## NbCrP8 (niobium chromium phosphide) (C2, monoclinic)
TPSS results
remark: doubtful: it includes the strain energy of another functional's geometry
E_f: -0.28 eV atom⁻¹